Computed values

Compound; Space group; Case; Theory; Remark; Result
rhombohedral AlBiS2; No. 166; -; rev-vdW-DF2; doubtful: it includes the strain energy of another functional's geometry; ΔEf -0.92 eV per atom
trigonal BaSrZn2Sn2 (11-20) surface; No. 164; 6.9 Å thick film; r2SCAN+SOC; -; DOS near EF (about ±0.2 eV) 0.483 states/eV per atom
trigonal Ta5Mo (10-10) surface; No. 164; 4.0 Å thick film; r2SCAN+SOC; doubtful: it includes the strain energy of another functional's geometry; surface formation energy 3.02 J m⁻²
BNbO4; F-43m; N substituting for O, 1 in 16; r2SCAN meta-GGA; -; substitution energy 5.34 eV
Ni2InSnBi2; P42/mcm; -; BEEF-vdW; doubtful: it includes the strain energy of another functional's geometry; energy relative to the composition-weighted average of Ni2InSn3 and Ni2InBi3 in their P42/mcm forms 15.61 meV atom⁻¹
CdZn2S3; Imm2; Ag substituting for Cd, 1 in 5; DFT (PBEsol); -; substitution energy 1.87 eV
rhombohedral Ti5C3P2; No. 166; neutral C vacancy (VC) (site 1 of 2), simulation box of 40 atoms; DFT (PBEsol); -; DOS near EF (about ±0.4 eV) 0.450 states/eV per atom
monoclinic TaNb7As3P5; No. 5; neutral P vacancy (VP) (site 3 of 3), simulation box of 32 atoms; SOGGA; -; calculated ε(lowest unoccupied) − ε(highest occupied) 0.000 eV
YAl; Pm-3m; Sr substituting for Y, 1 in 16; HSE06 hybrid DFT; doubtful: it includes the strain energy of another functional's geometry; substitution energy 1.18 eV
monoclinic V4Se3S5; No. 8; -; rVV10; -; ΔEf -0.85 eV per atom
Cd2HgSSe2; Cmc21; (110) surface, 12.8 Å film; HISS+SOC; -; calculated direct gap Eg,dir 2.150 eV
trigonal TaPt2SSe5; No. 156; neutral native Ta interstitial (Ta_{i}), simulation box of 36 atoms; r2SCAN+D3(BJ); -; largest displacement magnitude among host-lattice atoms 0.362 Å
Hg2Zn4S3Se3; P1; P substituting for S (site 2 of 3), 1 in 6; r2SCAN+SOC; doubtful: it includes the strain energy of another functional's geometry; substitution energy 1.80 eV
hexagonal Mg4Zn3 (10-11) surface; No. 176; 7.7 Å thick film; HSE06 hybrid DFT; -; DOS near EF (about ±0.2 eV) 0.287 states/eV per atom
tetragonal V2Pd9Al; No. 123; W on the vanadium site (W_{V}), on 1 of 8 sublattice sites; r2SCAN meta-GGA; -; "cell parameter a 3.863 Å; c-axis lattice parameter 11.71 Å; doped-site bond distance d_avg, averaged over the 12 nearest neighbours 2.721 Å; relative variation of the volume per atom 0.383 %"
tetragonal AlSb (100) surface; No. 136; 11.2 Å thick film; HISS+SOC; doubtful: it includes the strain energy of another functional's geometry; surface formation energy 0.50 J m⁻²